Simulation summary

ZrCr6Ge6 (P6/mmm, no. 191) by DFT (PBEsol) -> density of states within about 0.4 eV of the Fermi level 0.841 states/eV per atom
Y5ScPt6 (C2/m, no. 12), point defect V(Pt)^{0} (next to 6 Pt, 1 Sc and 7 Y), supercell size: 24 atoms by r2SCAN meta-GGA -> density of states within about 0.4 eV of the Fermi level 0.550 states/eV per atom
Y6ZrO12 (R-3, no. 148), point defect V(Y)^{0}, supercell size: 38 atoms by r2SCAN+D3(BJ) -> density of states within about 0.4 eV of the Fermi level 0.669 states/eV per atom
TiPd9Al2 (P4/mmm) by MGGAC -> density of states within about 0.4 eV of the Fermi level 0.581 states/eV per atom
SnPt4Se10 (P-3m1), neutral Se-on-Pt antisite (site 2 of 2), 45-atom cell by rVV10 -> density of states within about 0.4 eV of the Fermi level 0.246 states/eV per atom
Ir3Rh15Al16Ga2 (P1, no. 1), middle dopant–dopant configuration by DFT (PBEsol) -> density of states within about 0.4 eV of the Fermi level 0.354 states/eV per atom, interaction energy of the pair (negative for attraction) -0.034 eV
BaSr3Pd (Pm-3m), Rb substituting for Ba, 1 in 8 by r2SCAN meta-GGA -> density of states within about 0.4 eV of the Fermi level 0.831 states/eV per atom
LaYAuZn (P4mm, no. 99) by vdW-DF-cx -> density of states within about 0.4 eV of the Fermi level 0.892 states/eV per atom
NbMn8Ru3 (P3m1, no. 156) by AM05 -> density of states within about 0.4 eV of the Fermi level 1.166 states/eV per atom
SnGe8C (Cm, no. 8), point defect V(Ge)^{0} (site 5 of 8), supercell size: 30 atoms by DFT (PBEsol) (remark: doubtful: a label or description may not fit the structure that was computed) -> density of states within about 0.4 eV of the Fermi level 0.240 states/eV per atom
L21 TiCu2Al, vanadium incorporated on the Ti sublattice, 1 out of 8 by r2SCAN meta-GGA -> density of states within about 0.4 eV of the Fermi level 0.434 states/eV per atom, spin polarisation near the Fermi level 14.50 %, net spin moment of the cell 1.995 μB, largest spin moment on one atom 2.108 μB
CsCl-type CoSi, point defect Fe(Si), 1 out of 16 by r2SCAN meta-GGA -> density of states within about 0.4 eV of the Fermi level 0.444 states/eV per atom, spin polarisation near the Fermi level -55.76 %, net spin moment of the cell 19.43 μB, largest spin moment on one atom 3.133 μB
InBi (P4/nmm, no. 129) by HSE06 hybrid DFT -> density of states within about 0.4 eV of the Fermi level 0.280 states/eV per atom
Ca4PdAg (P4/mcc, no. 124) by r2SCAN meta-GGA -> density of states within about 0.4 eV of the Fermi level 0.692 states/eV per atom
Ti8Sn (I4/mmm), neutral Sn-on-Ti antisite (next to 2 Sn and 10 Ti), 27-atom cell by BEEF-vdW -> density of states within about 0.4 eV of the Fermi level 1.292 states/eV per atom
ScZrPd6 (P4/mmm, no. 123) by OFR2 (remark: doubtful) -> density of states within about 0.4 eV of the Fermi level 0.355 states/eV per atom
Y5Co2Pt (Fmmm), Zn substituting for Co, 1 in 8 by r2SCAN meta-GGA -> density of states within about 0.4 eV of the Fermi level 0.912 states/eV per atom
Fe6BSi2 (P31m), neutral Si-on-Fe antisite (14-fold site), 27-atom cell by HSE06 hybrid DFT -> density of states within about 0.4 eV of the Fermi level 0.250 states/eV per atom, spin polarisation near the Fermi level -24.03 %, net spin moment of the cell 37.78 μB, largest spin moment on one atom 2.807 μB
Sc2WBiO8 (Cmmm, no. 65) by r2SCAN meta-GGA -> density of states within about 0.4 eV of the Fermi level 0.110 states/eV per atom
Hf3Ir5B2 (P4/mbm, no. 127), point defect Co(Ir) (4-fold site), 1 out of 20 by r2SCAN+rVV10 -> density of states within about 0.4 eV of the Fermi level 0.284 states/eV per atom
Fe3Ir (Fm-3m), Mn substituting for Fe (next to 8 Fe), 1 in 24 by r2SCAN+rVV10 -> density of states within about 0.4 eV of the Fermi level 0.475 states/eV per atom, spin polarisation near the Fermi level -28.44 %, net spin moment of the cell 77.24 μB, largest spin moment on one atom 3.594 μB
Ti4P3 (I-43d, no. 220), point defect S(P), 1 out of 12 by r2SCAN+SOC -> density of states within about 0.4 eV of the Fermi level 0.690 states/eV per atom
Fe5Al3B2 (P4/mbm, no. 127), point defect O(B), dopant: O, 12.5% by DFT (PBEsol) -> density of states within about 0.4 eV of the Fermi level 0.910 states/eV per atom, spin polarisation near the Fermi level -48.03 %, net spin moment of the cell 12.27 μB, largest spin moment on one atom 0.944 μB
6R-TaSe2, point defect I(Se) (site 3 of 4), 1 out of 16 by DFT-LDA -> density of states within about 0.4 eV of the Fermi level 0.470 states/eV per atom
Zr2Pd2Ag2InAl (P-4m2, no. 115), point defect V(Al)^{0}, supercell size: 32 atoms by HSE12s -> density of states within about 0.4 eV of the Fermi level 0.378 states/eV per atom
YNi4Cu8 (C2/m, no. 12) by DFT (PBEsol) -> density of states within about 0.4 eV of the Fermi level 0.618 states/eV per atom
WCoGe2Si2 (P4/mmm, no. 123), point defect W(Ge)^{0}, supercell size: 24 atoms by HSE06 hybrid DFT -> density of states within about 0.4 eV of the Fermi level 0.210 states/eV per atom
BaNi2Si (P63/mmc, no. 194), point defect V(Si)^{0}, supercell size: 32 atoms by DFT-LDA -> density of states within about 0.4 eV of the Fermi level 0.727 states/eV per atom
CoCu4NiAl6 (P2/m) by DFT (PBEsol) (remark: doubtful) -> density of states within about 0.4 eV of the Fermi level 0.282 states/eV per atom
Hf6TiN7 (I4/mmm, no. 139) by HSE12 -> density of states within about 0.4 eV of the Fermi level 0.265 states/eV per atom
LaScTiIr2 (I-4m2, no. 119), point defect Hf(Sc), 1 out of 5 by DFT (PBEsol) (remark: doubtful: the average over energy may be far from the value at the Fermi level itself, and can even change the other way) -> density of states within about 0.4 eV of the Fermi level 0.894 states/eV per atom
Zn2Al7 (P-31m, no. 162), point defect Cd(Zn), 1 out of 6 by DFT (PBEsol) (remark: doubtful) -> density of states within about 0.4 eV of the Fermi level 0.338 states/eV per atom